Computed values

## Ba<sub>2</sub>LaNbO<sub>6</sub> [R-3, no. 148], Mo-for-Nb substitution (Mo<sub>Nb</sub>), 1 in 4
DSH results
remark: doubtful
calculated maximum gap around the Fermi energy: 2.692 eV